Computed values

Formula  Symmetry  Case  Theory  Theoretical energy band gap [eV]  measured
InGaBi2  P-4m2, No. 115  -  hybrid DFT (HSE06)  0.0  -
In5AlAs2Sb4  P3m1, No. 156  under biaxial strain of -1% in the (0001) plane  B3PW91  0.4  -
ZnMnO3  R-3  -  hybrid DFT (HSE06)  3.4  -
VPd2Zn  P4/mmm  -  LDA+SOC  0.0  -
CdHg5Te6  P3m1, No. 156  uniaxial strain ∥ [0001]: -1.6%  DFT (r2SCAN)  0.0  -
Sr2SSe  P4/mmm, No. 123  under biaxial strain of -2.25% in the (110) plane  hybrid DFT (HSE06)  3.2  -
Ag10SiGe  Imm2  -  hybrid DFT (HSE06)  0.0  -
Cd8S6SeTe  R3m  +2% uniaxial strain along [0001], other dimensions held  hybrid DFT (HSE06)  0.5  -
SrO2  Cmcm  +2% biaxial strain in the (001) plane  WC  2.6  -
V3CoIr2  C2/m, No. 12  -  HSE12s  0.0  -
ω-Nb  P6/mmm, No. 191  -  hybrid DFT (HSE06)  0.0  Nb (Im-3m): band gap 0 eV (a metal, no gap)
CsH2I  Pmmn  +0.8% biaxial strain in the (001) plane  hybrid DFT (HSE06)  5.5  -